We ran WC on SrCa4Mg (space group P4/mmm, No. 123) and found that its elastic stiffness coefficient c33 is 23.32 GPa, its elastic stiffness coefficient c44 is 15.21 GPa, its VRH Poisson's ratio is 0.361, its polycrystalline longitudinal sound velocity is 3.959 km/s, its polycrystalline transverse sound velocity is 1.845 km/s and its elastic Debye temperature θD is 184.8 K.
When Y2Cu2O5 (space group P4_2/m, No. 84) is calculated with r2SCAN, the elastic stiffness coefficient c33 is 384.6 GPa, the elastic stiffness coefficient c44 is 30.03 GPa, the VRH Poisson's ratio is 0.352, the polycrystalline longitudinal sound velocity is 6.201 km/s, the polycrystalline transverse sound velocity is 2.967 km/s and the elastic Debye temperature θD is 436.3 K.
When ordered LiNbSe0.5Te1.5 (space group P3m1, No. 156) (at 4 GPa) is calculated with PBEsol, the elastic stiffness coefficient c33 is 110.6 GPa, the elastic stiffness coefficient c44 is 53.24 GPa, the VRH Poisson's ratio is 0.244, the polycrystalline longitudinal sound velocity is 4.538 km/s, the polycrystalline transverse sound velocity is 2.642 km/s and the elastic Debye temperature θD is 323.0 K.
We ran PBEsol on Hf3Zr3PtNi (space group R3, No. 146) and found that its elastic stiffness coefficient c33 is 149.2 GPa, its elastic stiffness coefficient c44 is 46.10 GPa, its VRH Poisson's ratio is 0.419, its polycrystalline longitudinal sound velocity is 3.775 km/s, its polycrystalline transverse sound velocity is 1.406 km/s and its elastic Debye temperature θD is 178.2 K.
We ran r2SCAN on TaCo3Al2 (space group P4/mmm, No. 123) and found that its elastic stiffness coefficient c33 is 363.6 GPa, its elastic stiffness coefficient c44 is 141.1 GPa, its VRH Poisson's ratio is 0.260, its polycrystalline longitudinal sound velocity is 6.324 km/s, its polycrystalline transverse sound velocity is 3.600 km/s and its elastic Debye temperature θD is 518.8 K.
We ran PBEsol on Pt2Ag3 (space group I4/mmm, No. 139) (on the lattice of Pt2Pd3) and found that its elastic stiffness coefficient c33 is 308.1 GPa, its elastic stiffness coefficient c44 is 109.8 GPa, its VRH Poisson's ratio is 0.376, its polycrystalline longitudinal sound velocity is 4.700 km/s, its polycrystalline transverse sound velocity is 2.092 km/s and its elastic Debye temperature θD is 286.9 K.
When HgAl2O4 (space group P-42m) is calculated with PBEsol, the elastic stiffness coefficient c33 is 163.0 GPa, the elastic stiffness coefficient c44 is 27.35 GPa and the VRH Poisson's ratio is 0.353.
We ran PBEsol on Sc4RuCo (space group I422, No. 97) (at 4 GPa) and found that its elastic stiffness coefficient c33 is 190.1 GPa, its elastic stiffness coefficient c44 is 13.46 GPa, its VRH Poisson's ratio is 0.386, its polycrystalline longitudinal sound velocity is 5.347 km/s, its polycrystalline transverse sound velocity is 2.308 km/s and its elastic Debye temperature θD is 296.9 K.
When CuGaBr4 (space group I-4, No. 82) is calculated with AM05, the elastic stiffness coefficient c33 is 16.64 GPa, the elastic stiffness coefficient c44 is 8.52 GPa, the VRH Poisson's ratio is 0.186, the polycrystalline longitudinal sound velocity is 1.860 km/s, the polycrystalline transverse sound velocity is 1.155 km/s and the elastic Debye temperature θD is 120.8 K.
We ran PBEsol on Li2MgSiTe4 (space group I-4, No. 82) and found that its elastic stiffness coefficient c33 is 34.59 GPa, its elastic stiffness coefficient c44 is 13.78 GPa, its VRH Poisson's ratio is 0.346, its polycrystalline longitudinal sound velocity is 3.167 km/s, its polycrystalline transverse sound velocity is 1.535 km/s and its elastic Debye temperature θD is 165.0 K.
When HfRh4Ag2Si (space group P4/mmm, No. 123) is calculated with PBEsol (remark: doubtful), the elastic stiffness coefficient c33 is 240.3 GPa.
We ran PBEsol on Mg3Y3AuSi2 (space group P-62m) and found that its elastic stiffness coefficient c33 is 121.5 GPa, its elastic stiffness coefficient c44 is 75.13 GPa, its VRH Poisson's ratio is 0.221, its polycrystalline longitudinal sound velocity is 5.410 km/s, its polycrystalline transverse sound velocity is 3.237 km/s and its elastic Debye temperature θD is 385.9 K.
When Mo3GaC2 (space group P6_3/mmc, No. 194) (on the lattice of Cr3GaC2) is calculated with PBEsol, the elastic stiffness coefficient c33 is 708.7 GPa, the elastic stiffness coefficient c44 is 307.6 GPa, the VRH Poisson's ratio is 0.342, the polycrystalline longitudinal sound velocity is 8.680 km/s, the polycrystalline transverse sound velocity is 4.250 km/s and the elastic Debye temperature θD is 659.0 K.
When KTlBr2 (space group R-3m) is calculated with HSE06, the elastic stiffness coefficient c33 is 22.47 GPa, the elastic stiffness coefficient c44 is 10.92 GPa, the VRH Poisson's ratio is 0.306, the polycrystalline longitudinal sound velocity is 2.410 km/s, the polycrystalline transverse sound velocity is 1.274 km/s and the elastic Debye temperature θD is 126.2 K.
When TaCrPt6 (space group P-6m2, No. 187) is calculated with PBEsol, the elastic stiffness coefficient c33 is 427.7 GPa, the elastic stiffness coefficient c44 is 73.86 GPa, the largest local magnetic moment (spin contribution) is 2.813 μB, the VRH Poisson's ratio is 0.343, the polycrystalline longitudinal sound velocity is 4.551 km/s and the polycrystalline transverse sound velocity is 2.228 km/s.
When SiP (space group R-3m) is calculated with r2SCAN+D3(BJ), the elastic stiffness coefficient c33 is 38.50 GPa, the elastic stiffness coefficient c44 is 14.57 GPa and the VRH Poisson's ratio is 0.193.